hydroxylated monoclinic HfO2(-111), with 2.3 terminal OH and 2.3 bridging OH per nm², surface Hf atom (bonded to 7 O, and to O of the adsorbate; 1.8 Å below the adsorbate-free surface's top heavy atom) beside adsorbed atomic O, coverage 0.76 per nm² / r2SCAN+rVV10 / shortest Hf–O bond length 2.04 Å / longest Hf–O bond 2.42 Å / substrate–adsorbate bond distance d(Hf–O) 2.33 Å